Computed values

Q: What does HSE06+D3 give for tetragonal SnGa2ZnP4 (space group #82)?
A: The formation energy from the elements is -0.37 eV atom⁻¹.

Experimentally, SnO2 (tetragonal, P42/mnm) has a formation enthalpy of -2.006 eV/atom (298 K).
Q: What does r2SCAN give for ZrO2-type SnO2?
A: The formation energy from the elements is -1.78 eV atom⁻¹.

Task: estimate the r2SCAN result for rhombohedral ZnSrOTe (space group #160).
Answer: formation energy from the elements -1.83 eV atom⁻¹

Task: estimate the r2SCAN result for orthorhombic Gd3Si2B2 (space group #71).
Answer: formation energy from the elements -0.68 eV atom⁻¹

Task: estimate the r2SCAN+rVV10 result for Sn2SbTe2 (space group Pmn21).
Answer: formation energy from the elements -0.22 eV atom⁻¹

Q: What does PBEsol give for monoclinic Ru2ScY2 (space group #15)?
A: The formation energy from the elements is -0.34 eV atom⁻¹.

Q: What does r2SCAN+rVV10 give for orthorhombic MnY2Te7 (space group #65)?
A: The formation energy from the elements is -0.94 eV atom⁻¹.

Task: estimate the r2SCAN result for CrFeB8 (space group P21/c).
Answer: formation energy from the elements -0.17 eV atom⁻¹